When the ligand transfer F* + AlCl2(CH3) → Cl* + AlFCl(CH3), which hands Cl to a top Zr atom (originally bonded to 6 F) on β-ZrF4(-111) (1.80 nm² cell) is calculated with r2SCAN+rVV10 (remark: not checked against measurements), the ΔE$_{ads}$ before reaction (negative if bound) is -1.70 eV, the energy of reaction between the separated reactants and the separated products is 0.03 eV, the reaction energy before product desorption, relative to the separated reactants is -1.43 eV and the reaction energy of the product desorption step is 1.46 eV.

When an Ar interstitial (Ar$_\text{i}$) in Al$_{7}$BN$_{8}$ (Cm, #8) (an ordered alloy) is calculated with r2SCAN meta-GGA (remark: the guest may have taken a host atom's site), the Ar–Al nearest-neighbour bond length for charge +3 is 2.37 Å and the Ar–Al nearest-neighbour bond length for charge +2 is 2.42 Å.

When a C atom (bonded to 3 H and Si; one of 3 alike) of intact adsorbed SiHMe3 on bare β-Si3N4(0001) (coverage 0.67 per nm²) is calculated with r2SCAN ΔSCF on r2SCAN+rVV10 geometries (remark: its lab check passed, but had no case like this; the surface is metastable, as it has a lower form; at best metastable, as a reacted form is lower), the C 1s binding energy (referenced to the vacuum level of the adsorbate-free surface, calibrated to one measured line) is 290.10 eV.

When F on P's site in GaAl3P4 (P-43m) (an ordered alloy, with the pure elements as reservoirs) is calculated with r2SCAN with HSE06 band edges (remark: not checked against measurements), the defect formation energy with E$_{F}$ halfway between the VBM and CBM is -1.12 eV and the most stable charge state with the Fermi level at midgap is 0.00 e.

We ran HISS on N_O+F near the a-SiO$_{2}$/a-InGaZnO$_{4}$ interface (model 2) (1.5 Å into the amorphous InGaZnO4 from interface 1) (remark: one site in one model; includes a wider rearrangement of the stack; an unsure charge correction; its depth differs with its charge; not checked against measurements) and found that its fluorine binding energy (positive when bound, relative to the free atom) for E$_{F}$ at the top of the valence band of amorphous InGaZnO$_{4}$ is 0.94 eV and its energy released on binding a free F atom, with the Fermi level at mid-gap of amorphous InGaZnO$_{4}$ is 2.72 eV.

We ran DFT-LDA on perovskite-type BaTiO$_{3}$ in which lanthanum replaces 1 of the barium atoms and nitrogen replaces 1 of the oxygen atoms in 8 formula units (lowest arrangement found, stress-free, space group Cm, pseudocubic axes a ≤ b ≤ c, single domain at 0 K and fixed strain) (remark: the same calculation in r2SCAN+rVV10 missed its lab check; the cell is polar, so this may be a frozen ferroelectric's response) and found that its lowest principal static k-value is 73.6, its principal static dielectric constant ε$_{2}$ (ε$_{1}$ ≤ ε$_{2}$ ≤ ε$_{3}$) is 138 and its static dielectric constant ε$_{s}$ (largest principal component) is 196.

When InSb:S (F-43m, N_S = 9.0×10²⁰ cm⁻³, 6.25% of Sb sites) (periodic array of neutral dopants, at the undoped r2SCAN+rVV10 lattice, no spin-orbit coupling) is calculated with LAK on r2SCAN geometries (remark: not checked against measurements; the mass is rough, as the band is strongly mixed), the doped-to-undoped band velocity ratio at the Fermi surface, corrected for supercell band folding is 0.91.

We ran harmonic transition-state theory on optB88-vdW//rev-vdW-DF2 on *AlClF → *AlCl + *F on Ni$_{2}$Al$_{3}$(10-11) (Al-terminated) (remark: the same calculation in rev-vdW-DF2 missed its lab check on barriers) and found that its log10 of the forward rate coefficient in s⁻¹ at 200 °C is 9.2, its log10 of the forward rate coefficient in s⁻¹ at 300 °C is 9.8, its log10 of the forward rate coefficient in s⁻¹ at 400 °C is 10.3 and its 300 °C reverse rate constant per site at unit coverages, log10(k/s⁻¹) is 7.1.

When Mg on Al's site next to a vacancy of O in θ-Al2O3 (C2/m) (charge 0, spin 1/2, on the O site with 3 Al at a mean 1.83 Å and the Al site with 6 O at a mean 1.93 Å, about C1 symmetry, nucleus: O with 3 Al at 1.77 to 1.85 Å, 3.42 Å from the atom with the most spin) is calculated with HSE06 hybrid DFT (remark: this charge is never the stable one), the N$_{p}$↑ − N$_{p}$↓ in the atom's PAW sphere is 0.012 electrons.

When an O atom (bonded to 3 In and 1 Zn; 3.57 Å from the defect) at an O vacancy with one H 2.9 Å away (charge -1; as H on metal; the missing O was bonded to 1 In, 1 Ga and 2 Zn; the metals nearest to the vacant site are Ga at 1.7 Å, In at 1.9 Å, Zn at 2.2 Å, Zn at 2.3 Å and In at 3.6 Å) in amorphous InGaZnO_x (In/Ga/Zn molar ratio 3/2/1) is calculated with HSE06 on r2SCAN geometries (remark: such values missed their lab check; a learned potential made the glass; it may ionize in a larger cell; metals trap two of the electrons, and in HSE06 such forms are almost never as stable as charge +1), the C_Q(¹⁷O) is 2.35 MHz.

When interstitial Mo in rhombohedral LaAlO3 (R-3c) (in the growth that favours it most, with chemical potentials relative to the elements of 0 eV for Mo) is calculated with r2SCAN with HSE06 band edges (remark: a lower state may be missing; the guest may have taken a host atom's site; an unsure finite-size correction; not checked against measurements), the formation energy E$_{f}$ of the defect with charge +6 for a Fermi level at the top of the valence band is -5.77 eV, the formation energy E$_{f}$ of the defect with charge +5 for a Fermi level at the top of the valence band is -4.15 eV and the formation energy E$_{f}$ of the defect with charge +4 for a Fermi level at the top of the valence band is -1.94 eV.

When germanium-doped 2H-MoTe$_{2}$ (P63/mmc) at a doping level of 5.4×10²⁰ atoms/cm³ (2.08% Te-site substitution) (bulk layered crystal, periodic array of neutral dopants, at the undoped r2SCAN+rVV10 lattice, site symmetry 3m) is calculated with r2SCAN+rVV10 (remark: not checked against measurements), the average distance from Ge to its nearest neighbors is 2.573 Å, the min. NN distance of Ge is 2.510 Å, the maximum nearest-neighbour distance of Ge is 2.763 Å, the Ge offset from the regular lattice position is 0.69 Å and the mean undoped-host bond length at the substitution site is 2.722 Å.